Computed values

Within PET-MAD-S 1.6 (machine-learned potential), Pb2CdSn3Te6 [C2/m] is found to have a bulk modulus B of 39 GPa.
Within Stillinger-Weber (force field), Cd6Se3Te2S [P31m] is found to have a bulk modulus B of 50 GPa.
CuAgAl2S2Se2 [P1] was studied in DFT (PBEsol), where its bulk modulus B equals 74 GPa.
Ca3SbBr2Cl [P4/mmm] was studied in DFT (PBEsol), where its bulk modulus B equals 34 GPa.
Within DFT (PBEsol), Ti6PtAl2 [P-62m] is found to have a bulk modulus B of 132 GPa.
Within r2SCAN meta-GGA, Ti2N2O [I4/mmm] is found to have a bulk modulus B of 181 GPa.
Within r2SCAN meta-GGA, Y3CoZn2 [P4/mmm] is found to have a bulk modulus B of 68 GPa.
SrOs2O6 [P-31m] was studied in SevenNet-l3i5 (machine-learned potential), where its bulk modulus B equals 82 GPa.
SrNbNO2 [P4mm] was studied in r2SCAN meta-GGA, where its bulk modulus B equals 92 GPa.
Ba2CoO3 [Immm] was studied in rigid-ion Morse (force field) (remark: doubtful: it relaxed to a cell whose proportions differ from the given one's by over 8%), where its bulk modulus B equals 68 GPa.
Within DFT (PBEsol), Mg3BeSe2Te2 [R3m] is found to have a bulk modulus B of 46 GPa.
Within PET-OMat-S (machine-learned potential), FeRhF6 [R-3] is found to have a bulk modulus B of 35 GPa.
Fe3PbSb2 [P-6m2] was studied in DFT (PBEsol), where its bulk modulus B equals 90 GPa.
Within DFT (PBEsol), BeNaAgSiSe4 [I-4] is found to have a bulk modulus B of 49 GPa.
Hf2NbAu [P4/mmm] was studied in PET-MAD-S 1.6 (machine-learned potential), where its bulk modulus B equals 127 GPa.
CaAlSi [P4/nmm] was studied in N12, where its bulk modulus B equals 62 GPa.
Within PET-OMat-S (machine-learned potential), ordered Ta0.25Nb0.75Mo [Pmmm] is found to have a bulk modulus B of 214 GPa.
Within MACE-MPA-0 (machine-learned potential), Ag4OSe [P4mm] is found to have a bulk modulus B of 26 GPa.
Within PET-OMat-S (machine-learned potential), Cr2InB2 [Cmmm] is found to have a bulk modulus B of 163 GPa.
Within HSE03, Rb3YCl6 [R-3] is found to have a bulk modulus B of 14 GPa.
ScInNb2O8 [P2] was studied in PET-OMAD-S (machine-learned potential), where its bulk modulus B equals 166 GPa.
Within SevenNet-l3i5 (machine-learned potential), ordered Mg0.6Zn0.4Se [I-4m2] is found to have a bulk modulus B of 47 GPa.
Within DFT (PBEsol), KAgAlF6 [C2] is found to have a bulk modulus B of 32 GPa.
FrInTe2 [P63/mmc] was studied in DFT (PBEsol), where its bulk modulus B equals 29 GPa.
K2Li2TiTe4 [C222] was studied in PET-OMat-S+D3(BJ) (machine-learned potential), where its bulk modulus B equals 17 GPa.
Within DFT (PBEsol), Ba2Mg3In [R-3m] is found to have a bulk modulus B of 27 GPa.
Hf5ZrGa3N3 [Cm] was studied in PET-OMAD-S (machine-learned potential), where its bulk modulus B equals 147 GPa.
Within PET-OMat-S+D3(BJ) (machine-learned potential), In2GaAlSb2P2 [P1] is found to have a bulk modulus B of 58 GPa.
Within PET-OMat-S (machine-learned potential), MoIr2Ga [P4/mmm] is found to have a bulk modulus B of 252 GPa.
PtCu2Al4 [Cmmm] was studied in PET-OMAD-S (machine-learned potential), where its bulk modulus B equals 123 GPa.
Within DFT (PBEsol), Ta6C3N [R3] is found to have a bulk modulus B of 304 GPa.
NiAgCu2 [I-4m2] was studied in EAM (force field), where its bulk modulus B equals 112 GPa.